HISS run on an interstitial H2 molecule in amorphous InGaZnO4 of low density (5.24 g/cm³), mean over sites beside voids (remark: a learned potential made the glass; not checked against measurements) finished: minimum energy barrier for a single hop from H2 to one H on a metal atom plus a hydroxyl, charge 0 = 0.60 eV, lowest single-jump migration energy Em of H2 (charge 0) = 0.90 eV